{"formula": "AgSnSb2", "sg": "Cmmm", "xc": "HISS", "lowest optical phonon at the zone centre (negative if imaginary) [cm⁻¹]": -132.3}
{"formula": "MgSrZn2", "sg": "R3m", "xc": "SevenNet-l3i5 (machine-learned potential)", "lowest optical phonon at the zone centre (negative if imaginary) [cm⁻¹]": 56.54}